Relaxed structures from a DFT study of these cases:
- a Ga dangling bond (backed by three N) with added Cl near the interface of SiO2 on the polar faces of GaN
- a Ga dangling bond (backed by three N) near the interface of SiO2 on the polar faces of GaN

They can include metastable forms and reference structures, such as a clean host or a free molecule. Learned potentials proposed many of the starting structures, and made any amorphous part.

A periodic cell (ClGa79H5N75O73Si33, charge -2), relaxed in r2SCAN:
266
Lattice="11.4786 0 0 -0.4415 11.4701 0 0.483 -0.349 25.1699" pbc="T T T"
N 2.307 8.883 0.41
N 8.465 7.236 0.498
N 4.604 11.15 0.582
N 9.389 4.214 0.676
N 6.261 4.913 0.721
N 3.234 5.766 0.691
N 0.123 6.51 0.697
N 5.421 8.048 0.664
N 1.896 0.496 0.829
N 1.02 3.501 0.826
N 10.716 9.597 0.805
N 7.729 10.392 0.823
N 10.322 1.221 0.886
N 7.209 1.958 0.874
N 4.125 2.755 0.942
Ga 10.262 7.769 1.25
Ga 4.081 9.382 1.205
Ga 3.729 0.917 1.342
Ga 8.026 5.463 1.265
Ga 1.889 7.093 1.252
Ga 7.208 8.585 1.323
Ga 1.035 10.122 1.311
Ga 6.768 0.149 1.383
Ga 8.987 2.465 1.432
Ga 2.775 4.027 1.42
Ga 11.13 4.769 1.355
Ga 5.01 6.236 1.358
Ga 0.571 1.738 1.492
Ga 5.895 3.218 1.513
Ga 9.462 10.922 1.487
N 8.078 5.521 3.242
N 1.913 7.073 3.22
N 10.263 7.804 3.225
N 4.109 9.346 3.191
N 6.773 0.152 3.331
N 3.696 0.918 3.307
N 2.784 4.006 3.343
N 11.159 4.75 3.301
N 5.008 6.284 3.29
N 7.208 8.567 3.265
N 1.034 10.097 3.259
N 0.596 1.708 3.4
N 8.968 2.466 3.371
N 5.893 3.218 3.417
N 9.431 10.876 3.399
Ga 3.236 5.8 3.936
Ga 0.134 6.551 3.896
Ga 8.522 7.286 3.939
Ga 5.431 8.078 3.919
Ga 2.367 8.842 3.914
Ga 10.752 9.569 3.944
Ga 1.927 0.406 3.955
Ga 10.303 1.198 4.027
Ga 7.213 1.93 4.02
Ga 4.106 2.709 3.989
Ga 1.018 3.504 3.991
Ga 9.391 4.263 3.973
Ga 6.336 5.024 3.982
Ga 7.654 10.345 3.982
Ga 4.564 11.105 3.95
N 1.916 0.403 5.891
N 7.21 1.937 5.947
N 4.113 2.718 5.92
N 1.026 3.488 5.909
N 9.394 4.255 5.914
N 6.336 5.021 5.917
N 3.26 5.789 5.868
N 0.147 6.546 5.851
N 8.526 7.292 5.891
N 5.454 8.073 5.876
N 2.381 8.845 5.858
N 10.757 9.579 5.883
N 7.664 10.345 5.926
N 4.578 11.108 5.896
N 10.307 1.185 5.956
Ga 3.683 0.916 6.53
Ga 2.788 4.017 6.546
Ga 11.173 4.755 6.535
Ga 1.93 7.057 6.493
Ga 10.292 7.81 6.54
Ga 1.038 10.09 6.546
Ga 6.78 0.15 6.583
Ga 0.614 1.697 6.568
Ga 8.975 2.462 6.583
Ga 5.888 3.236 6.572
Ga 8.083 5.523 6.613
Ga 5.016 6.295 6.572
Ga 7.214 8.567 6.582
Ga 4.14 9.333 6.568
Ga 9.442 10.852 6.576
N 3.685 0.919 8.449
N 1.954 7.055 8.406
N 6.793 0.156 8.526
N 0.641 1.694 8.498
N 8.978 2.448 8.511
N 5.888 3.242 8.507
N 2.78 4.034 8.462
N 11.173 4.738 8.46
N 5.038 6.292 8.518
N 10.283 7.811 8.48
N 7.23 8.572 8.536
N 4.163 9.333 8.526
N 1.038 10.076 8.486
N 9.466 10.848 8.519
N 8.076 5.514 8.57
Ga 0.189 6.538 9.005
Ga 1.946 0.385 9.145
Ga 10.346 1.19 9.132
Ga 4.08 2.735 9.087
Ga 2.368 8.805 9.123
Ga 4.563 11.16 9.136
Ga 7.202 1.96 9.172
Ga 1.046 3.499 9.18
Ga 9.424 4.225 9.17
Ga 3.256 5.792 9.178
Ga 8.54 7.298 9.219
Ga 5.489 8.042 9.226
Ga 10.777 9.558 9.205
Ga 7.699 10.36 9.192
Ga 6.296 4.998 9.261
N 0.251 6.545 10.87
N 10.378 1.187 11.04
N 4.023 2.754 10.954
N 1.969 0.349 11.075
N 7.184 1.967 11.113
N 1 3.513 11.129
N 9.411 4.203 11.11
N 3.286 5.846 11.07
N 2.407 8.82 11.055
N 7.749 10.386 11.121
N 4.543 11.182 11.1
N 8.539 7.284 11.199
N 5.524 8.078 11.244
N 10.811 9.488 11.201
N 6.252 4.973 11.267
Ga 4.155 9.37 11.483
Ga 11.188 4.848 11.618
Ga 6.799 0.175 11.724
Ga 0.666 1.686 11.685
Ga 8.996 2.396 11.739
Ga 5.73 3.123 11.744
Ga 10.386 7.619 11.665
Ga 3.691 1.066 11.755
Ga 8.056 5.45 11.78
Ga 1.941 7.026 11.767
Ga 1.112 10.059 11.839
Ga 9.545 10.879 11.755
Ga 7.296 8.648 11.92
Ga 2.806 4.078 12.038
Ga 4.931 6.284 11.979
O 10.686 6.025 13.09
O 4.956 2.043 13.22
H 1.729 6.997 13.274
O 6.081 11.192 13.429
O 8.88 1.911 13.485
O 10.079 11.271 13.453
O 8.21 5.324 13.579
O 1.435 9.676 13.588
Cl 1.627 1.5 13.689
O 7.452 8.965 13.729
O 4.787 6.486 13.816
Si 9.642 5.561 14.255
Si 9.636 0.792 14.379
Si 6.939 10.32 14.473
Si 4.962 2.432 14.805
O 6.069 3.638 14.908
Si 2.284 9.505 14.921
O 10.124 4.215 14.994
O 3.109 8.115 15.031
O 3.383 10.707 14.985
Si 3.89 6.703 15.139
O 8.136 11.245 15.099
O 3.538 2.968 15.349
O 2.771 5.51 15.312
O 9.64 6.801 15.312
O 10.512 1.621 15.496
O 5.395 1.181 15.743
O 5.875 10.099 15.7
O 0.952 3.505 15.801
Si 10.863 3.14 15.948
Si 2.476 4.038 15.923
Si 4.612 11.076 15.97
O 7.362 5.823 16.066
Si 6.767 4.299 16.201
O 1.373 9.604 16.25
Si 8.514 6.926 16.447
O 4.746 6.757 16.573
O 7.878 3.266 16.747
O 8.132 8.495 16.665
O 10.377 9.949 16.906
O 5.626 4.429 17.354
O 10.324 3.296 17.502
O 2.684 4.138 17.512
Si 0.392 9.649 17.493
Si 8.9 9.656 17.506
O 4.143 10.842 17.506
O 7.931 10.926 17.757
Si 5.25 5.921 17.884
O 9.105 6.471 17.889
Si 8.8 3.173 18.079
O 0.444 8.227 18.304
O 0.854 10.84 18.52
O 6.586 6.425 18.717
O 8.532 1.798 18.88
Si 2.721 4.888 18.913
Si 4.785 -0.123 19.021
O 4.061 5.81 18.977
O 9.267 9.183 19.027
Si 7.909 0.319 19.053
O 8.351 4.353 19.116
O 1.428 5.843 19.129
Si 8.122 5.962 19.074
O 6.318 0.343 19.214
O 3.887 1.211 19.254
Si 0.951 7.328 19.554
O 2.782 3.686 19.982
O 3.938 10.109 20.013
Si 1.117 -0.128 20.057
O 2.24 8.054 20.207
O 1.581 1.401 20.335
Si 3.047 2.131 20.296
Si 9.354 10.105 20.362
O 8.054 11.062 20.392
O 10.604 11.128 20.443
O 8.585 6.615 20.475
O 11.216 7.136 20.635
Si 2.801 9.391 20.925
O 1.568 10.432 21.049
Si 9.761 7.37 21.293
O 9.474 8.956 21.48
O 3.938 2.214 21.644
O 5.342 0.06 22.318
O 3.22 8.946 22.437
Si 4.825 1.503 22.777
O 9.672 6.773 22.823
O 5.731 8.988 23.378
O 6.049 2.266 23.53
O 4.93 4.5 23.477
O 11.073 4.609 23.512
O 2.338 5.079 23.533
O 1.113 7.676 23.494
O 9.793 2.251 23.587
O 8.372 4.426 23.6
O 6.985 6.59 23.634
O 1.126 1.213 23.705
O 7.796 -0.225 23.771
O 4.289 6.938 23.775
Si 2.285 8.726 23.767
O 8.323 8.662 23.816
Ga 5.606 10.729 23.766
O 9.917 10.678 23.796
O 3.698 1.07 23.928
Ga 0.765 5.922 23.914
Si 8.537 7.078 23.936
O 1.648 10.231 23.853
Si 9.801 3.789 24.025
Ga 6.612 4.028 23.95
Ga 10.863 0.917 24.092
Si 3.788 5.412 24.07
Si 5.746 7.59 24.067
Si 2.316 0.308 24.245
Si 8.453 10.197 24.227
H 7.668 1.573 25.018
H 1.508 3.098 24.973
H 11.143 9.366 24.959
H 4.689 2.427 25.097

A periodic cell (ClGa79H5N75O73Si33, charge -1, net moment 1 μB), relaxed in r2SCAN:
266
Lattice="11.4786 0 0 -0.4415 11.4701 0 0.483 -0.349 25.1699" pbc="T T T"
N 2.301 8.88 0.419
N 8.457 7.232 0.502
N 4.596 11.146 0.588
N 9.381 4.211 0.684
N 6.252 4.91 0.729
N 3.226 5.764 0.698
N 0.117 6.508 0.701
N 5.413 8.043 0.671
N 1.887 0.491 0.836
N 1.011 3.498 0.833
N 10.707 9.592 0.811
N 7.72 10.386 0.829
N 10.314 1.218 0.892
N 7.2 1.954 0.881
N 4.116 2.752 0.95
Ga 10.254 7.763 1.248
Ga 4.074 9.378 1.205
Ga 3.72 0.913 1.34
Ga 8.017 5.46 1.265
Ga 1.881 7.09 1.252
Ga 7.199 8.58 1.322
Ga 1.027 10.118 1.31
Ga 6.76 0.144 1.381
Ga 8.978 2.461 1.431
Ga 2.766 4.025 1.422
Ga 11.122 4.766 1.354
Ga 5.002 6.233 1.361
Ga 0.563 1.734 1.492
Ga 5.886 3.215 1.516
Ga 9.453 10.918 1.484
N 8.066 5.517 3.248
N 1.903 7.068 3.227
N 10.253 7.798 3.229
N 4.099 9.341 3.198
N 6.761 0.147 3.335
N 3.686 0.914 3.312
N 2.774 4.002 3.349
N 11.149 4.746 3.307
N 4.997 6.279 3.298
N 7.197 8.562 3.269
N 1.024 10.092 3.265
N 0.586 1.703 3.405
N 8.957 2.461 3.377
N 5.881 3.214 3.425
N 9.42 10.871 3.401
Ga 3.225 5.795 3.936
Ga 0.124 6.546 3.894
Ga 8.511 7.282 3.935
Ga 5.421 8.074 3.917
Ga 2.357 8.837 3.912
Ga 10.741 9.564 3.938
Ga 4.553 11.101 3.948
Ga 1.917 0.401 3.953
Ga 10.292 1.193 4.021
Ga 7.201 1.924 4.017
Ga 4.095 2.704 3.988
Ga 1.007 3.499 3.988
Ga 9.38 4.259 3.968
Ga 6.324 5.019 3.982
Ga 7.643 10.34 3.976
N 1.905 0.397 5.895
N 4.099 2.712 5.926
N 1.013 3.484 5.912
N 9.38 4.252 5.914
N 6.32 5.016 5.924
N 3.248 5.782 5.874
N 0.136 6.541 5.856
N 8.512 7.287 5.893
N 5.441 8.068 5.883
N 2.37 8.838 5.862
N 10.743 9.573 5.881
N 7.65 10.341 5.927
N 4.564 11.103 5.9
N 10.295 1.179 5.956
N 7.194 1.932 5.951
Ga 3.671 0.91 6.529
Ga 2.775 4.01 6.54
Ga 11.159 4.75 6.525
Ga 1.919 7.051 6.489
Ga 10.278 7.805 6.532
Ga 1.023 10.082 6.537
Ga 6.765 0.144 6.58
Ga 0.6 1.691 6.556
Ga 8.962 2.457 6.571
Ga 5.874 3.229 6.569
Ga 8.069 5.519 6.605
Ga 5.002 6.29 6.57
Ga 7.202 8.563 6.576
Ga 4.127 9.329 6.566
Ga 9.428 10.845 6.566
N 1.945 7.046 8.409
N 6.775 0.148 8.529
N 3.67 0.914 8.456
N 0.624 1.688 8.494
N 8.961 2.442 8.502
N 5.868 3.232 8.512
N 2.764 4.025 8.468
N 11.155 4.732 8.457
N 5.021 6.288 8.527
N 10.269 7.802 8.476
N 7.217 8.567 8.535
N 4.148 9.33 8.532
N 1.023 10.065 8.48
N 9.452 10.839 8.514
N 8.057 5.508 8.567
Ga 0.174 6.534 8.995
Ga 1.926 0.372 9.133
Ga 10.325 1.182 9.111
Ga 4.066 2.723 9.077
Ga 2.352 8.8 9.116
Ga 4.547 11.155 9.14
Ga 7.191 1.95 9.161
Ga 1.019 3.49 9.15
Ga 9.401 4.218 9.155
Ga 3.243 5.786 9.163
Ga 8.526 7.291 9.212
Ga 5.478 8.044 9.217
Ga 10.761 9.549 9.197
Ga 7.687 10.355 9.187
Ga 6.283 4.99 9.255
N 0.241 6.537 10.86
N 10.359 1.188 11.018
N 4.002 2.746 10.962
N 1.942 0.329 11.058
N 7.171 1.958 11.101
N 0.977 3.504 11.122
N 9.392 4.196 11.096
N 3.272 5.814 11.079
N 2.395 8.797 11.052
N 7.737 10.383 11.119
N 4.518 11.186 11.116
N 8.521 7.276 11.193
N 5.505 8.076 11.239
N 10.795 9.475 11.198
N 6.239 4.962 11.264
Ga 4.136 9.369 11.478
Ga 11.152 4.851 11.598
Ga 6.787 0.17 11.726
Ga 0.639 1.652 11.669
Ga 8.981 2.391 11.729
Ga 5.739 3.111 11.743
Ga 10.369 7.609 11.66
Ga 9.536 10.877 11.747
Ga 3.648 1.053 11.784
Ga 2.77 4.046 11.827
Ga 8.045 5.445 11.783
Ga 1.919 7.019 11.769
Ga 1.095 10.04 11.834
Ga 7.287 8.645 11.917
Ga 4.939 6.287 11.967
O 10.675 6.025 13.072
O 4.976 2.1 13.222
H 1.72 6.946 13.277
O 10.592 -0.139 13.41
O 6.094 11.214 13.438
O 8.889 1.915 13.475
Cl 1.781 1.579 13.618
O 8.212 5.316 13.576
O 1.464 9.704 13.58
O 7.439 8.966 13.72
O 4.787 6.42 13.798
Si 9.642 5.564 14.254
Si 9.673 0.806 14.359
Si 6.955 10.332 14.471
Si 4.998 2.465 14.815
O 6.109 3.661 14.91
Si 2.316 9.511 14.913
O 10.15 4.223 14.981
O 3.159 8.125 14.961
O 3.408 10.719 14.986
Si 3.903 6.698 15.123
O 8.192 11.23 15.058
O 3.571 3.019 15.334
O 2.759 5.525 15.286
O 9.654 6.811 15.297
O 10.555 1.633 15.466
O 5.408 1.203 15.741
O 5.906 10.13 15.709
O 0.98 3.502 15.776
Si 10.887 3.151 15.941
Si 2.491 4.061 15.93
Si 4.632 11.096 15.979
O 7.385 5.846 16.062
Si 6.8 4.321 16.207
O 1.412 9.569 16.246
Si 8.538 6.947 16.445
O 4.754 6.754 16.552
O 7.912 3.286 16.743
O 8.164 8.518 16.652
O 10.42 9.95 16.898
O 5.65 4.442 17.352
O 10.353 3.301 17.492
O 2.69 4.17 17.511
Si 0.43 9.64 17.494
Si 8.94 9.671 17.503
O 4.157 10.859 17.509
O 7.985 10.953 17.742
Si 5.271 5.936 17.877
O 9.132 6.491 17.884
Si 8.829 3.189 18.079
O 0.467 8.222 18.307
O 0.898 10.835 18.512
O 6.61 6.445 18.699
O 8.557 1.817 18.879
Si 2.746 4.907 18.922
Si 4.818 -0.121 19.029
Si 7.945 0.331 19.045
O 4.081 5.835 18.968
O 9.295 9.192 19.022
O 8.38 4.374 19.109
Si 8.144 5.982 19.068
O 6.354 0.338 19.197
O 1.451 5.85 19.155
O 3.927 1.215 19.274
Si 0.968 7.337 19.571
Si 1.15 -0.116 20.045
O 2.829 3.697 19.976
O 3.975 10.104 20.015
O 2.25 8.074 20.221
O 1.596 1.422 20.304
Si 3.069 2.139 20.297
Si 9.383 10.112 20.359
O 8.089 11.076 20.384
O 10.641 11.126 20.433
O 8.597 6.633 20.471
O 11.229 7.144 20.645
Si 2.828 9.407 20.932
O 1.614 10.471 21.051
Si 9.771 7.38 21.298
O 9.489 8.967 21.482
O 3.926 2.219 21.666
O 5.343 0.064 22.317
O 3.228 8.96 22.45
Si 4.82 1.501 22.788
O 9.673 6.774 22.826
O 5.729 8.985 23.387
O 6.041 2.263 23.549
O 4.926 4.5 23.483
O 11.068 4.604 23.522
O 2.331 5.07 23.542
O 1.118 7.669 23.495
O 9.781 2.248 23.598
O 8.367 4.431 23.611
O 6.978 6.586 23.639
O 1.121 1.212 23.714
O 7.789 -0.225 23.782
O 4.28 6.937 23.782
Si 2.283 8.725 23.769
O 8.319 8.658 23.819
Ga 5.6 10.727 23.764
O 9.912 10.674 23.807
O 3.697 1.053 23.939
Ga 0.761 5.918 23.913
Si 8.532 7.074 23.935
O 1.632 10.223 23.863
Si 9.794 3.787 24.031
Ga 6.607 4.027 23.953
Ga 10.856 0.914 24.092
Si 3.781 5.409 24.073
Si 5.74 7.585 24.071
Si 2.308 0.301 24.248
Si 8.446 10.193 24.23
H 7.657 1.571 25.025
H 1.501 3.095 24.979
H 11.136 9.362 24.965
H 4.684 2.426 25.105

A periodic cell (ClGa79H5N75O73Si33, charge +2), relaxed in r2SCAN:
266
Lattice="11.4786 0 0 -0.4415 11.4701 0 0.483 -0.349 25.1699" pbc="T T T"
N 2.294 8.877 0.426
N 8.448 7.231 0.508
N 4.588 11.143 0.598
N 9.373 4.212 0.697
N 6.243 4.913 0.741
N 3.22 5.763 0.709
N 0.109 6.507 0.705
N 5.403 8.04 0.675
N 1.879 0.488 0.846
N 1.003 3.498 0.845
N 10.698 9.588 0.821
N 7.711 10.383 0.84
N 10.306 1.216 0.9
N 7.189 1.954 0.89
N 4.102 2.75 0.955
Ga 1.87 7.09 1.245
Ga 10.242 7.76 1.238
Ga 4.064 9.375 1.2
Ga 3.71 0.909 1.335
Ga 11.114 4.768 1.35
Ga 8.01 5.463 1.262
Ga 7.19 8.577 1.314
Ga 1.017 10.115 1.304
Ga 6.753 0.141 1.377
Ga 8.97 2.46 1.425
Ga 2.755 4.026 1.425
Ga 4.992 6.237 1.363
Ga 0.554 1.733 1.489
Ga 5.874 3.215 1.513
Ga 9.445 10.916 1.48
N 1.896 7.064 3.238
N 10.243 7.795 3.235
N 4.09 9.337 3.208
N 6.751 0.143 3.342
N 3.678 0.911 3.322
N 11.141 4.744 3.317
N 8.055 5.514 3.257
N 4.986 6.277 3.311
N 7.186 8.558 3.276
N 1.016 10.088 3.272
N 0.578 1.701 3.416
N 8.946 2.458 3.382
N 5.869 3.211 3.433
N 2.766 3.999 3.364
N 9.411 10.866 3.408
Ga 1.91 0.395 3.946
Ga 3.215 5.792 3.937
Ga 0.117 6.545 3.886
Ga 8.502 7.279 3.93
Ga 5.412 8.072 3.916
Ga 2.349 8.834 3.91
Ga 10.733 9.559 3.931
Ga 4.545 11.096 3.945
Ga 10.283 1.187 4.011
Ga 7.192 1.917 4.01
Ga 4.085 2.698 3.989
Ga 0.999 3.496 3.988
Ga 9.37 4.255 3.958
Ga 6.314 5.015 3.978
Ga 7.634 10.334 3.969
N 1.896 0.391 5.902
N 4.088 2.707 5.944
N 1.004 3.482 5.928
N 9.367 4.249 5.916
N 6.306 5.013 5.933
N 3.236 5.777 5.894
N 0.127 6.541 5.864
N 8.501 7.285 5.899
N 5.429 8.064 5.896
N 2.359 8.835 5.875
N 10.735 9.57 5.887
N 7.637 10.337 5.932
N 4.553 11.098 5.91
N 10.284 1.174 5.958
N 7.182 1.926 5.955
Ga 3.659 0.901 6.528
Ga 0.588 1.681 6.543
Ga 2.765 4.007 6.545
Ga 11.14 4.756 6.509
Ga 1.905 7.054 6.487
Ga 10.263 7.806 6.527
Ga 1.01 10.081 6.538
Ga 6.752 0.139 6.579
Ga 8.949 2.455 6.559
Ga 5.867 3.227 6.561
Ga 8.054 5.52 6.597
Ga 4.991 6.29 6.571
Ga 7.189 8.561 6.574
Ga 4.114 9.328 6.57
Ga 9.413 10.841 6.557
N 1.939 7.043 8.423
N 6.764 0.139 8.539
N 3.661 0.898 8.47
N 0.613 1.673 8.493
N 8.951 2.437 8.499
N 5.867 3.224 8.515
N 2.754 4.013 8.505
N 11.134 4.734 8.454
N 5.01 6.282 8.546
N 10.259 7.796 8.479
N 7.207 8.56 8.542
N 4.138 9.322 8.549
N 1.014 10.059 8.494
N 9.443 10.828 8.515
N 8.04 5.504 8.567
Ga 4.083 2.692 9.05
Ga 0.161 6.534 8.993
Ga 1.918 0.363 9.149
Ga 10.311 1.168 9.096
Ga 0.972 3.473 9.098
Ga 9.381 4.213 9.146
Ga 3.238 5.798 9.147
Ga 2.345 8.8 9.127
Ga 7.188 1.938 9.16
Ga 8.518 7.284 9.213
Ga 5.473 8.042 9.228
Ga 10.751 9.539 9.201
Ga 7.68 10.345 9.188
Ga 4.542 11.14 9.158
Ga 6.278 4.98 9.26
N 0.24 6.535 10.859
N 10.342 1.19 11.004
N 4.019 2.72 10.964
N 1.934 0.319 11.083
N 7.166 1.948 11.102
N 0.935 3.497 11.112
N 9.382 4.188 11.088
N 3.26 5.774 11.126
N 2.392 8.771 11.072
N 7.735 10.372 11.127
N 4.507 11.179 11.142
N 8.51 7.266 11.191
N 5.489 8.062 11.249
N 10.785 9.464 11.21
N 6.23 4.947 11.27
Ga 2.728 3.994 11.425
Ga 4.128 9.363 11.517
Ga 11.115 4.867 11.602
Ga 6.782 0.165 11.74
Ga 0.606 1.615 11.695
Ga 8.965 2.394 11.737
Ga 10.35 7.6 11.688
Ga 3.645 1.038 11.843
Ga 5.762 3.107 11.781
Ga 8.034 5.444 11.799
Ga 1.89 7.021 11.797
Ga 9.523 10.874 11.753
Ga 7.274 8.632 11.928
Ga 1.08 10.031 11.855
Ga 4.96 6.284 12
O 10.655 6.052 13.059
O 4.972 2.124 13.233
H 1.713 6.88 13.305
O 10.681 -0.045 13.361
O 8.906 1.905 13.471
O 6.13 11.217 13.452
Cl 1.875 1.793 13.553
O 8.225 5.284 13.577
O 1.479 9.741 13.59
O 7.426 8.953 13.72
O 4.797 6.373 13.805
Si 9.647 5.568 14.272
Si 9.721 0.826 14.368
Si 6.984 10.324 14.492
Si 5.024 2.483 14.846
O 6.135 3.673 14.904
O 3.172 8.118 14.885
Si 2.343 9.515 14.925
O 10.205 4.226 14.95
O 3.447 10.713 14.977
O 8.274 11.188 15.009
Si 3.906 6.691 15.128
O 2.754 5.518 15.243
O 3.593 3.042 15.344
O 9.658 6.822 15.291
O 10.591 1.651 15.463
O 5.431 1.206 15.738
O 5.942 10.155 15.729
O 1.011 3.494 15.793
Si 10.914 3.17 15.96
Si 2.509 4.078 15.96
O 7.392 5.877 16.041
Si 4.651 11.104 16
Si 6.816 4.35 16.21
O 1.448 9.554 16.254
Si 8.547 6.971 16.451
O 4.737 6.767 16.551
O 8.188 8.546 16.637
O 7.936 3.321 16.733
O 10.453 9.951 16.888
O 5.655 4.47 17.338
O 10.365 3.329 17.491
O 2.718 4.229 17.524
Si 0.454 9.636 17.505
Si 8.973 9.686 17.505
O 4.154 10.867 17.515
O 8.028 10.98 17.722
Si 5.28 5.96 17.885
O 9.142 6.507 17.881
Si 8.839 3.215 18.084
O 0.485 8.218 18.308
O 0.921 10.83 18.518
O 6.626 6.474 18.681
O 8.57 1.837 18.867
Si 4.835 -0.106 19.037
Si 7.968 0.347 19.03
Si 2.768 4.942 18.952
O 4.103 5.869 18.987
O 9.318 9.204 19.021
O 8.383 4.396 19.108
Si 8.154 6.004 19.071
O 6.375 0.346 19.167
O 1.469 5.87 19.193
O 3.949 1.232 19.285
Si 0.976 7.356 19.592
Si 1.16 -0.097 20.042
O 2.862 3.716 19.982
O 4.001 10.127 20.036
O 2.249 8.112 20.243
O 1.586 1.451 20.265
Si 3.062 2.152 20.285
Si 9.393 10.125 20.361
O 8.102 11.093 20.372
O 10.658 11.127 20.442
O 8.6 6.651 20.475
O 11.234 7.17 20.661
Si 2.837 9.443 20.942
O 1.645 10.53 21.067
Si 9.773 7.4 21.302
O 9.476 8.984 21.493
O 3.877 2.209 21.686
O 5.41 0.106 22.308
O 3.231 9.005 22.473
Si 4.792 1.508 22.785
O 9.677 6.785 22.834
O 5.711 8.985 23.396
O 4.924 4.496 23.489
O 11.07 4.587 23.534
O 1.127 7.653 23.49
O 9.751 2.238 23.628
O 5.997 2.293 23.559
O 8.372 4.448 23.623
O 2.321 5.044 23.561
O 6.968 6.573 23.647
O 1.118 1.224 23.735
O 7.779 -0.219 23.808
O 4.274 6.924 23.779
Si 2.269 8.729 23.765
O 8.289 8.653 23.833
Ga 5.594 10.723 23.772
O 9.907 10.667 23.827
O 3.708 0.986 23.938
Ga 0.753 5.911 23.9
Si 8.527 7.069 23.93
O 1.579 10.208 23.889
Si 9.791 3.782 24.036
Ga 6.617 4.073 23.953
Ga 10.849 0.911 24.084
Si 3.767 5.402 24.08
Si 5.731 7.58 24.069
Si 8.437 10.189 24.234
Si 2.29 0.285 24.251
H 7.657 1.569 25.033
H 1.493 3.097 24.99
H 11.127 9.363 24.973
H 4.671 2.43 25.11
